Calculated properties

Task: estimate the ωB97M-V//r²SCAN+rVV10 result for the reaction Al(OiPr)2* + F* → Al vacancy + AlF(OiPr)2(g) at a top Al atom (originally bonded to 3 F and 3 O) on fluorinated α-Al2O3(0001), with 10.2 F per nm² (in a rebuilt form of the surface, 1.37 nm² cell) (remark: not checked against measurements; the surface has many rebuilt forms, and lower ones may exist).
Answer: etch product desorption energy 6.89 eV

Task: estimate the ωB97M-V//r²SCAN+rVV10 result for the reaction Ga(NH3)* + 3 F* → Ga vacancy + GaF3(NH3)(g) at a top Ga atom (originally bonded to 5 F) on amorphous GaF₃ (simulation cell with a 1.39 nm² cross-section parallel to the surface) (remark: not checked against measurements; one site of one small amorphous model).
Answer: etch product desorption energy 2.91 eV

Q: What does RPBE//r²SCAN+rVV10 give for the reaction Zn(OH)2* → Zn vacancy + Zn(OH)2(g) at a top Zn atom (originally bonded to 5 F) on ZnF2(110) (1.65 nm² cell) (remark: not checked against measurements)?
A: The etch product desorption energy is 2.13 eV.

Task: estimate the rev-vdW-DF2//r²SCAN+rVV10 result for the reaction Al(acnac)2* + F* → Al vacancy + AlF(acnac)2(g) (acnac = 4-iminopent-2-en-2-olate) at a top Al atom (originally bonded to 5 F) on five-coordinate site of α-AlF₃(011̄2) (simulation cell with a 1.92 nm² cross-section parallel to the surface) (remark: not checked against measurements; a state may be metastable).
Answer: etch product desorption energy 4.42 eV

Q: What does rev-vdW-DF2//r²SCAN+rVV10 give for the reaction Sn(C2H5)4* → Sn vacancy + Sn(C2H5)4(g) at a top Sn atom (originally bonded to 5 O and 1 F) on fluorinated rutile SnO2(110), with 9.3 F per nm² (1.29 nm² cell) (remark: not checked against measurements; a state may be metastable; sensitive to the slab's thickness)?
A: The etch product desorption energy is 0.96 eV.

Task: estimate the r²SCAN+rVV10 result for the reaction Ti(NMe2)3* + F* → Ti vacancy + TiF(NMe2)3(g) at a top Ti atom (originally bonded to 4 O and 2 F) on fluorinated anatase TiO₂(101) at 10.3 F/nm² (simulation cell with a 1.16 nm² cross-section parallel to the surface) (remark: not checked against measurements; a state may be metastable).
Answer: etch product desorption energy 3.04 eV

Task: estimate the rev-vdW-DF2//r²SCAN+rVV10 result for the reaction Y(OCH3)2* + F* → Y vacancy + YF(OCH3)2(g) at a top Y atom (originally bonded to 8 F) on YF3(010) (1.66 nm² cell) (remark: not checked against measurements).
Answer: etch product desorption energy 5.72 eV

Q: What does HSE06-D3(BJ)//r²SCAN+rVV10 give for the reaction CuCl(NH3)* + H* (on O) → Cu vacancy holding 1 H + CuCl(NH3)(g) at a top Cu atom (originally bonded to 1 O) on clean (111) surface of Cu₂O (simulation cell with a 1.24 nm² cross-section parallel to the surface) (remark: not checked against measurements; a state may be metastable; its electronic state is in doubt)?
A: The etch product desorption energy is 2.59 eV.

Task: estimate the rev-vdW-DF2//r²SCAN+rVV10 result for the reaction Mg(tfac)* + F* → Mg vacancy + MgF(tfac)(g) (tfac = trifluoroacetylacetonate) at a top Mg atom (originally bonded to 5 F) on MgF₂ (110) (simulation cell with a 1.58 nm² cross-section parallel to the surface) (remark: not checked against measurements).
Answer: etch product desorption energy 5.04 eV

Q: What does rev-vdW-DF2//r²SCAN+rVV10 give for the reaction Sc(NMe2)* + 2 F* → Sc vacancy + ScF2(NMe2)(g) at a top Sc atom (originally bonded to 6 F) on ScF₃(100) surface at a six-coordinate site (simulation cell with a 1.62 nm² cross-section parallel to the surface) (remark: not checked against measurements; includes a rearrangement of the surface; the vacancy's form may be peculiar to r2SCAN+rVV10)?
A: The etch product desorption energy is 4.35 eV.

Q: What does RPBE//r²SCAN+rVV10 give for the reaction Zr(C2H5)* + 3 F* → Zr vacancy + ZrF3(C2H5)(g) at a top Zr atom (originally bonded to 6 F) on amorphous ZrF₄ (simulation cell with a 1.39 nm² cross-section parallel to the surface) (remark: not checked against measurements; one site of one small amorphous model)?
A: The etch product desorption energy is 1.37 eV.

Q: What does rev-vdW-DF2//r²SCAN+rVV10 give for the reaction YI3* → Y vacancy + YI3(g) at a top Y atom (originally bonded to 3 O and 3 F) on fluorinated bixbyite Y2O3(111), with 3.1 F per nm² (1.94 nm² cell) (remark: not checked against measurements; a state may be metastable)?
A: The etch product desorption energy is 7.45 eV.

Task: estimate the rev-vdW-DF2//r²SCAN+rVV10 result for the reaction CoH2* → CoH2(g) at the added Co atom (originally bonded to 4 Cl) on (101̄4) CoCl₂ with one additional CoCl₂ unit (simulation cell with a 1.49 nm² cross-section parallel to the surface) (remark: not checked against measurements; a state may be metastable; another spin state is close in energy).
Answer: etch product desorption energy 3.51 eV

Q: What does r²SCAN+rVV10 give for the reaction In(acnac)* + 2 F* → In vacancy + InF2(acnac)(g) (acnac = 4-iminopent-2-en-2-olate) at a top In atom (originally bonded to 6 F) on InF3(01-12) (1.17 nm² cell) (remark: not checked against measurements)?
A: The etch product desorption energy is 4.58 eV.

Q: What does HSE06-D3(BJ)//r²SCAN+rVV10 give for the reaction Mn(OH)2* → Mn vacancy + Mn(OH)2(g) at a top Mn atom (originally bonded to 5 Cl) on MnCl2(10-14) (1.58 nm² cell) (remark: not checked against measurements)?
A: The etch product desorption energy is 3.86 eV.

Task: estimate the HSE06-D3(BJ)//r²SCAN+rVV10 result for the reaction LaCl3(CO)* + 3 H* (on O) → La vacancy holding 3 H + LaCl3(CO)(g) at a top La atom (originally bonded to 6 O) on bare hexagonal La2O3(0001) (1.20 nm² cell) (remark: not checked against measurements; a state may be metastable).
Answer: etch product desorption energy 5.54 eV

Task: estimate the ωB97M-V//r²SCAN+rVV10 result for the reaction HfBr4* → HfBr4(g) at the added Hf atom (originally bonded to 6 F) on HfF4(100) with one added HfF4 unit (1.52 nm² cell) (remark: not checked against measurements; a state may be metastable).
Answer: etch product desorption energy 1.59 eV

Task: estimate the RPBE//r²SCAN+rVV10 result for the reaction Ga(dmae)3* → Ga vacancy + Ga(dmae)3(g) (dmae = 2-dimethylaminoethoxide) at a top Ga atom (originally bonded to 3 F and 2 O) on fluorinated β-Ga2O3(010), with 11.6 F per nm² (1.37 nm² cell) (remark: not checked against measurements; a state may be metastable; crowded by its periodic images; the surface is metastable, as it has a lower form).
Answer: etch product desorption energy 0.88 eV

Q: What does RPBE//r²SCAN+rVV10 give for the reaction Hf(PEt3)* + 4 F* → Hf vacancy + HfF4(PEt3)(g) at a top Hf atom (originally bonded to 6 F; already out on the surface, 6.3 Å from its lattice site) on HfO₂(1̄11) (monoclinic, fluorinated surface, 18.3 F/nm²) (on a reconstructed surface, cell area 1.31 nm²) (remark: not checked against measurements; the surface has many rebuilt forms, and lower ones may exist; the surface is metastable, as it has a lower form)?
A: The etch product desorption energy is 0.65 eV.

Q: What does r²SCAN+rVV10 give for the reaction Li(N2H4)* + F* → Li vacancy + LiF(N2H4)(g) at a top Li atom (originally bonded to 5 F) on LiF (100) (simulation cell with a 1.18 nm² cross-section parallel to the surface) (remark: not checked against measurements)?
A: The etch product desorption energy is 3.69 eV.

Task: estimate the RPBE//r²SCAN+rVV10 result for the reaction Sn(CF3COO)2* + 2 F* → Sn vacancy + SnF2(CF3COO)2(g) at a top Sn atom (originally bonded to 6 F) on SnF4(001) (1.65 nm² cell) (remark: not checked against measurements; a state may be metastable).
Answer: etch product desorption energy 1.02 eV

Task: estimate the rev-vdW-DF2//r²SCAN+rVV10 result for the reaction Sr(py)2* + 2 F* → Sr vacancy + SrF2(py)2(g) (py = pyridine) at a top Sr atom (originally bonded to 7 F) on SrF₂ (111) (simulation cell with a 1.29 nm² cross-section parallel to the surface) (remark: not checked against measurements; a state may be metastable; crowded by its periodic images).
Answer: etch product desorption energy 5.27 eV

Q: What does ωB97M-V//r²SCAN+rVV10 give for the reaction Cu(CH3CN)* + Cl* → Cu vacancy + CuCl(CH3CN)(g) at a top Cu atom (originally bonded to 3 Cl) on CuCl(110) (1.60 nm² cell) (remark: not checked against measurements; the whole slab distorted, so it may not be the real surface)?
A: The etch product desorption energy is 1.83 eV.

Q: What does ωB97M-V//r²SCAN+rVV10 give for the reaction La(tfac)2* + F* → La vacancy + LaF(tfac)2(g) (tfac = trifluoroacetylacetonate) at a top La atom (originally bonded to 9 F) on LaF₃ (0001) (simulation cell with a 1.33 nm² cross-section parallel to the surface) (remark: not checked against measurements; a state may be metastable)?
A: The etch product desorption energy is 5.98 eV.

Q: What does RPBE//r²SCAN+rVV10 give for the reaction Fe(hfac)* → Fe(hfac)(g) at the added Fe atom (originally bonded to 4 Fe) on (110) surface of iron with one adatom (simulation cell with a 1.44 nm² cross-section parallel to the surface) (remark: not checked against measurements; another spin state is close in energy)?
A: The etch product desorption energy is 2.19 eV.

Task: estimate the HSE06-D3(BJ)//r²SCAN+rVV10 result for the reaction Fe(hfac)2* → Fe vacancy + Fe(hfac)2(g) at a top Fe atom (originally bonded to 5 Cl) on FeCl₂ (101̄4) (simulation cell with a 1.50 nm² cross-section parallel to the surface) (remark: not checked against measurements; includes a rearrangement of the surface; the vacancy's form may be peculiar to r2SCAN+rVV10).
Answer: etch product desorption energy 2.17 eV

Q: What does HSE06-D3(BJ)//r²SCAN+rVV10 give for the reaction PbI* + F* → Pb vacancy + PbFI(g) at a top Pb atom (originally bonded to 7 F) on β-PbF2(111) (1.35 nm² cell) (remark: not checked against measurements; may include a rearrangement of the surface; the vacancy's form may be peculiar to r2SCAN+rVV10)?
A: The etch product desorption energy is 3.12 eV.

Q: What does HSE06-D3(BJ)//r²SCAN+rVV10 give for the reaction In(CH3COO)* + 2 F* → In vacancy + InF2(CH3COO)(g) at a top In atom (originally bonded to 3 O and 3 F) on fluorinated In₂O₃(111) surface of the bixbyite phase at a F coverage of 3.4 nm⁻² (simulation cell with a 1.78 nm² cross-section parallel to the surface) (remark: not checked against measurements; a state may be metastable)?
A: The etch product desorption energy is 5.76 eV.

Task: estimate the rev-vdW-DF2//r²SCAN+rVV10 result for the reaction MgCl2(DME)* + 2 H* (on O) → Mg vacancy holding 2 H + MgCl2(DME)(g) (DME = 1,2-dimethoxyethane) at a top Mg atom (originally bonded to 5 O) on bare MgO(100) (1.41 nm² cell) (remark: not checked against measurements; a state may be metastable).
Answer: etch product desorption energy 2.41 eV

Task: estimate the rev-vdW-DF2//r²SCAN+rVV10 result for the reaction Cd(Me2amd)2* → Cd vacancy + Cd(Me2amd)2(g) (Me2amd = N,N'-dimethylacetamidinate) at a top Cd atom (originally bonded to 7 F) on CdF₂ (111) (simulation cell with a 1.50 nm² cross-section parallel to the surface) (remark: not checked against measurements; a state may be metastable).
Answer: etch product desorption energy 3.43 eV

Task: estimate the rev-vdW-DF2//r²SCAN+rVV10 result for the reaction Ni(HCOO)* + F* → Ni vacancy + NiF(HCOO)(g) at a top Ni atom (originally bonded to 5 F) on NiF2(110) (1.20 nm² cell) (remark: not checked against measurements).
Answer: etch product desorption energy 4.68 eV